| compound | symmetry | method | remark | result |
|---|---|---|---|---|
| CsNaTeBr₄Cl₂ | C2, #5 | HSE12 | - | electron effective mass m* 1.64 mₑ |
| CoNi₂Ag | R3̄m, #166 | LDA | doubtful: it includes the strain energy of another functional's geometry | heat of formation 0.23 eV/atom |